Calculated properties

CsSbN2 (space group Fd-3m) | TASK | computed minimum vertical band gap 0.986 eV